Simulation summary

chalcopyrite silver aluminum selenide (I-42d, #122), under biaxial strain of -3% in the (100) plane
functional: PET-OMAD-S+D3(BJ) (machine-learned potential)
energy relative to the unstrained structure: 6.300 meV per atom
direction-averaged in-plane stress σip (positive for tension): -1.478 GPa

ordered CuIn₀.₅Ga₀.₅S₂ (I-4, #82)
functional: PBE+D3(BJ)
calculated direct gap Eg,dir: 0.462 eV

trigonal lithium niobate, +3% (0001) biaxial strain, out-of-plane dimension fixed
functional: PET-MAD-S 1.6 (machine-learned potential)
minimum optical phonon frequency ω_min at the Γ point (imaginary modes negative): 139.1 cm^-1

ordered In₀.₅Ga₀.₅AlO₃ (R3, #146), under biaxial strain of -1.2% in the (0001) plane
functional: LDA
electron effective mass m*: 0.34 m_e

SiGe (Pmna), +1.5% shear strain between [100] and [010]
functional: PW91
energy relative to the unstrained structure: 0.641 meV per atom
shearing stress (τ): 0.619 GPa

layered α-lithium aluminate, under biaxial strain of -0.75% in the (0001) plane
functional: r²SCAN+D3(BJ)
electron effective mass m*: 0.53 m_e

ordered Ba₀.₅Sr₀.₅ZrO₃ (Fm-3m, #225), fixed BaCaZr₂O₆ cell
functional: MACE-MPA-0+D3(BJ) (machine-learned potential)
minimum optical phonon frequency ω_min at the Γ point (imaginary modes negative): -153.6 cm^-1

Pd₃Ag₃Sn₂ (Pmm2, #25)
functional: rSCAN
heat of formation: -0.23 eV per atom

GdYO3 (P3m1)
functional: LDA
maximum local spin moment: 6.773 μ_B

NaZnHBr₂ (Pmmm, #47), at 10 GPa
functional: PBEsol
electron effective mass m*: 0.64 m_e

Pt2Ge (P63/mmc), at 20 GPa
functional: LDA
atomic volume: 13.9 A^3/atom

Cd5S4Se (Cm)
functional: WC
heat of formation: -0.64 eV per atom